{"formula": "body-centered tetragonal In(101)/cubic TmAu(110), fit 4", "xc": "r2SCAN+rVV10", "interfacial work of separation [J/m2]": 1.83, "minimum atom–atom distance between film and substrate [Å]": 2.91, "contact potential difference Φ(In) − Φ(TmAu) [eV]": 0.395}
{"formula": "hexagonal C(0001)/γ-AgI(110)", "xc": "r2SCAN+rVV10", "remark": "this method failed a lab check: work of separation", "interfacial work of separation [J/m2]": 0.184}
{"formula": "Fm-3m NbN(100) on I4mm BaSrTi2O6(100) [perovskite (110)]", "xc": "r2SCAN+rVV10", "remark": "this method failed a lab check: work of separation", "interfacial work of separation [J/m2]": 1.51}
{"formula": "Imma Zn2SnO4(100) [spinel (110)] on Pnma LaAsTe(101)", "xc": "r2SCAN+rVV10", "interfacial work of separation [J/m2]": 1.23, "minimum atom–atom distance between film and substrate [Å]": 2.20, "interface dipole potential step ΔV [eV]": 0.775}
{"formula": "trigonal Ti₃O(0001)/c-BN(111)B", "xc": "r2SCAN+rVV10", "remark": "this method failed a lab check: work of separation", "interfacial work of separation [J/m2]": 4.56}
{"formula": "R3m GeTe(11-20) on I4/mmm Cs2HgO2(001)", "xc": "r2SCAN+rVV10", "interfacial work of separation [J/m2]": 0.451, "minimum atom–atom distance between film and substrate [Å]": 1.82, "interface dipole potential step ΔV [eV]": 2.93}
{"formula": "Pm-3m PrMg(100) on P-6m2 WC(10-10), fit 2", "xc": "r2SCAN+rVV10", "interfacial work of separation [J/m2]": 3.35, "minimum atom–atom distance between film and substrate [Å]": 2.35, "contact potential difference Φ(PrMg) − Φ(WC) [eV]": -2.90}
{"formula": "Fm-3m MgS(100) on Immm Rb2PtS2(001)", "xc": "r2SCAN+rVV10", "interfacial work of separation [J/m2]": 0.258, "minimum atom–atom distance between film and substrate [Å]": 3.57, "interface dipole potential step ΔV [eV]": 0.705}
{"formula": "tetragonal WSi₂(101)/orthorhombic ZnGeN₂(100)", "xc": "r2SCAN+rVV10", "remark": "this method failed a lab check: work of separation", "interfacial work of separation [J/m2]": 2.30}
{"formula": "bcc Nb(110)/orthorhombic AlInN₂(100) [wurtzite (11-20)], fit 2", "xc": "r2SCAN+rVV10", "remark": "this method failed a lab check: work of separation", "interfacial work of separation [J/m2]": 3.23}
{"formula": "tetragonal MoO₂(001)/InSe(0001) (P6₃/mmc)", "xc": "r2SCAN+rVV10", "remark": "this method failed a lab check: work of separation", "interfacial work of separation [J/m2]": 0.683}
{"formula": "tetragonal LuVO₄(100)/orthorhombic Ag₂GeS₃(100)", "xc": "r2SCAN+rVV10", "interfacial work of separation [J/m2]": 0.309, "minimum atom–atom distance between film and substrate [Å]": 2.51, "interface dipole potential step ΔV [eV]": -0.191}
{"formula": "tetragonal SrS₂(112)/rock-salt MgO(100)", "xc": "r2SCAN+rVV10", "interfacial work of separation [J/m2]": 0.697, "minimum atom–atom distance between film and substrate [Å]": 2.53, "interface dipole potential step ΔV [eV]": 0.491}
{"formula": "monoclinic XeF₃(10-1)/cubic BaF₂(111)", "xc": "r2SCAN+rVV10", "interfacial work of separation [J/m2]": 0.213, "minimum atom–atom distance between film and substrate [Å]": 2.64, "interface dipole potential step ΔV [eV]": 0.126}
{"formula": "cubic Si(110)/cubic La₂Hf₂O₇(110)", "xc": "r2SCAN+rVV10", "interfacial work of separation [J/m2]": 1.34, "minimum atom–atom distance between film and substrate [Å]": 1.72, "interface dipole potential step ΔV [eV]": 2.06}
{"formula": "bcc Li(110)/tetragonal PdHg(101)", "xc": "r2SCAN+rVV10", "interfacial work of separation [J/m2]": 1.91, "minimum atom–atom distance between film and substrate [Å]": 2.47, "contact potential difference Φ(Li) − Φ(PdHg) [eV]": -1.41}